{"formula": "GdHg", "sg": "Pm-3m", "case": "(110) surface, 7.8 Å film", "xc": "GGA-PBEsol", "surface energy [J/m2]": 0.9}
{"formula": "In2Ga3AlN6", "sg": "R3", "case": "P incorporated on the N sublattice (PN) (site 4 of 4), substitution level 1/12", "xc": "TM", "remark": "doubtful: it includes the strain energy of another functional's geometry", "substitution energy [eV]": 1.2}
{"formula": "Ti2Cl3Br3", "sg": "P-62m", "case": "neutral Br vacancy, 24-atom cell, from the pure elements", "xc": "rev-vdW-DF2", "formation energy [eV]": 3.0}
{"formula": "Zr2In", "sg": "C2/m", "case": "(0 0 1) facet, 20.7 Å thick film", "xc": "r2SCAN+rVV10", "work function [eV]": 3.7}
{"formula": "SrCuCrS3", "sg": "P2_1/m", "xc": "GGA-PBEsol", "bulk modulus [GPa]": 66}
{"formula": "Ti2Au3", "sg": "P4/nmm", "case": "(1 0 0) facet, 11.8 Å thick film", "xc": "MACE-MPA-0 (machine-learned potential)", "surface energy [J/m2]": 1.5}
{"formula": "Ag2SnTiS4", "sg": "Pmn2_1", "xc": "r2SCAN+D3(BJ)", "remark": "doubtful", "electron effective mass [m_e]": 1.26}
{"formula": "antifluorite Mg2Ge", "sg": "Fm-3m", "case": "Lu substituting for Mg, 1 in 32", "xc": "optPBE-vdW", "substitution energy [eV]": -0.1}
{"formula": "Sr2Mg5In3", "sg": "P-4m2", "case": "neutral In-on-Sr antisite, 30-atom cell", "xc": "r²SCAN", "density of states within about 0.4 eV of the Fermi level [states/eV per atom]": 0.434}
{"formula": "NbNi5", "sg": "F-43m", "xc": "DFT-LDA", "density of states within about 0.4 eV of the Fermi level [states/eV per atom]": 0.902}
{"formula": "Sr2IrCoSi2", "sg": "P-4m2", "case": "Pt incorporated on the Ir sublattice (PtIr), substitution level 1/4", "xc": "DFT-LDA", "density of states within about 0.4 eV of the Fermi level [states/eV per atom]": 0.555}
{"formula": "InGa4AlSb6", "sg": "Pm", "case": "neutral antisite Ga on the Sb sublattice (GaSb) (site 5 of 6), 24-atom simulation cell, with respect to the elemental phases", "xc": "optPBE-vdW", "remark": "doubtful: it includes the strain energy of another functional's geometry", "formation energy [eV]": 0.7}
{"formula": "Bi2S3", "sg": "P-1", "case": "Ti incorporated on the Bi sublattice (TiBi) (site 2 of 3), substitution level 1/12", "xc": "DFT-LDA", "remark": "doubtful: the moment doesn't fit the electron count, so bands are partly filled on this k-mesh", "net spin moment of the cell [μB]": 0.763, "largest spin moment on one atom [μB]": 0.507}
{"formula": "CrNiN2", "sg": "I-42d", "xc": "HSE", "remark": "doubtful", "largest spin moment on one atom [μB]": 1.998}
{"formula": "Y6GaTe5", "sg": "C2/m", "case": "neutral vacant Te site (VTe) (site 2 of 3), 36-atom simulation cell, with respect to the elemental phases", "xc": "GGA-PBEsol", "formation energy [eV]": 3.7}
{"formula": "AgInBi", "sg": "F-43m", "xc": "r2SCAN-L", "remark": "doubtful", "density of states within about 0.2 eV of the Fermi level [states/eV per atom]": 0.614, "mean Fermi velocity [10⁵ m/s]": 7.982}
{"formula": "TaTcIrAl", "sg": "F-43m", "xc": "r²SCAN", "density of states within about 0.4 eV of the Fermi level [states/eV per atom]": 0.045}
{"formula": "Rh2PtIn", "sg": "I4/mmm", "case": "Cd incorporated on the In sublattice (CdIn), substitution level 1/8", "xc": "r²SCAN", "substitution energy [eV]": 0.9}
{"formula": "Y3Rh2Zn3", "sg": "P-62m", "xc": "GGA-PBEsol", "volume [Å³/atom]": 20}
{"formula": "GeSi3C", "sg": "R-3m", "case": "(11-20) surface, 3.6 Å film", "xc": "HISS", "theoretical band gap [eV]": 0.0}
{"formula": "K5H4F", "sg": "Immm", "case": "O incorporated on the F sublattice (OF), substitution level 1/5", "xc": "GGA-PBEsol", "net spin moment of the cell [μB]": 0.994, "largest spin moment on one atom [μB]": 0.603}
{"formula": "BaMgS2O8", "sg": "R-3", "xc": "r²SCAN", "theoretical band gap [eV]": 7.0}
{"formula": "RbNa2As", "sg": "Pmmn", "xc": "HSE", "volume [Å³/atom]": 32}
{"formula": "2H-CuAlO2", "sg": "P6_3/mmc", "case": "Ti incorporated on the Al sublattice (TiAl), substitution level 1/18", "xc": "r2SCAN+rVV10", "remark": "doubtful: the run may have ended in a false, metastable or unconverged electronic or spin state", "substitution energy [eV]": 1.4}